Calculations on hexagonal TaMoTe4 (space group P-6m2, no. 187) with WC (remark: doubtful: the average over energy may be far from the value at the Fermi level itself, and can even change the other way) yield a DOS within ~0.4 eV of EF of 0.437 states/eV per atom.
With DFT-PBE, we obtain for iron substituting for nickel (site 1 of 2) in tetragonal CoNi3Si8 (space group P4/mmm, no. 123) (1-in-12 replacement) a DOS within ~0.4 eV of EF of 0.204 states/eV per atom.
Calculations on In substituting for Au in NaAu2 (space group Fd-3m) (1 in 16) with DFT-PBE yield a DOS within ~0.4 eV of EF of 0.278 states/eV per atom.
With DFT-PBE, we obtain for W2GeSi3 (space group Cmmm) a DOS within ~0.4 eV of EF of 0.157 states/eV per atom.